Computed values

GW (G0W0@PBE) gives zinc-blende boron nitride a theoretical band gap of 6.06 eV. Experimentally, BN (F-43m) has a band gap of 6.4 eV (cubic).
DFT-PBE predicts that Al2Ag3In3 in P-6m2 has a near-Fermi-level density of states (DOS, window half-width ≈ 0.2 eV) of 0.345 states/eV per atom.
DFT (LDA) predicts that MnFe<sub>3</sub>B<sub>4</sub> in Pm ((001) biaxial strain, ε<sub>∥</sub> = +2%, ε<sub>⊥</sub> = 0) has a net spin moment of 0.67 μ_B/atom.
DFT-PBE gives Sc2InAlO6 in R3 (-1% biaxial strain in the (0001) plane) a lattice parameter a of 5.215 Å, a cell length c of 14.29 Å, a crystal density of 4.851 g/cm³, an average nearest-neighbour interatomic distance of 1.986 Å, a shortest Al–neighbor distance in the first coordination shell of 1.907 Å and a maximum distance from Al to its first-shell neighbors of 1.997 Å.
DFT-PBEsol predicts that GeHf<sub>3</sub>O<sub>8</sub> in C2 (+3.38% shear, axes [001] and [010]) (remark: doubtful) has a hole effective mass m<sub>h</sub>* harmonically averaged over directions of 2.032 m0.
DFT-PBEsol gives D022 TaPd3 in I4/mmm an in-plane ρ<sub>0</sub> × λ (⊥ c) of 13.99 10⁻¹⁶ Ω m² and a (ρλ)_c of 17.28 10⁻¹⁶ Ω m².
DFT-PBEsol predicts that TaTiWMo in Pmmn (+3% uniaxial strain along [100]) has a near-Fermi-level density of states (DOS, window half-width ≈ 0.2 eV) of 0.977 states/eV per atom, an E(ε) − E(0) of 9.203 meV per atom and a longitudinal stress in uniaxial tension (+) or compression (−) of 6.342 GPa.
DFT-PBE gives CSi2 in Cm a crystal density of 2.915 g/cm³, an average nearest-neighbour interatomic distance of 1.836 Å, a lattice parameter a of 11.90 Å, a length of lattice vector b of 2.957 Å, a cell length c of 9.720 Å and a β (conventional cell) of 114.7 degrees.